| Crystal | System | Functional | Remark | ¹⁷O quadrupole coupling constant (C_Q) [MHz] | EFG tensor asymmetry |
|---|---|---|---|---|---|
| amorphous phase of InGaZnO<sub>4</sub> (270 K/ps quench) | O atom (bonded to 1 In, 1 Ga and 1 Zn; 3.99 Å from the defect) at an O vacancy holding one H (charge -1; as H on metal; the missing O was bonded to 2 In and 1 Ga; nearest metals Ga at 1.6 Å, In at 2.1 Å, In at 2.7 Å, Ga at 3.5 Å and Ga at 3.6 Å) | DFT-r2SCAN | such values missed their lab check; a learned potential made the glass; it may ionize in a larger cell; metals trap two of the electrons, and in HSE06 such forms are almost never as stable as charge +1 | 4.80 | 0.62 |